Calculations on In<sub>2</sub>ScLa<sub>5</sub>N<sub>2</sub> (No. 139) with HISS (remark: doubtful: the cell and its end members may not have kept one structure) yield an energy of mixing from Sc3InN and La3InN in the Pm-3m structure of 37.97 meV/atom.